r2SCAN ΔSCF on r2SCAN+rVV10 geometries run on clean Ru(0001) surface, surface Ru atom (bonded to 9 Ru, and to O of the adsorbate; level with the adsorbate-free surface's top heavy atom; one of 5 alike) beside reacted MeSO3H (split into CH3O2S (on Ru) and OH (on Ru)), surface concentration Γ = 0.99 nm⁻² (remark: its lab check passed, but had no case like this; other products may be lower) finished: Ru 3d5/2 XPS peak position on a Fermi-referenced binding-energy scale calibrated with one measured line = 279.79 eV, binding energy offset of the ruthenium 3d5/2 photoemission peak from the substrate's own peak = -0.21 eV, initial-state term of ΔEB(Ru 3d5/2) relative to the substrate line = -0.14 eV, screening component of the substrate-referenced ruthenium 3d5/2 binding-energy shift = -0.07 eV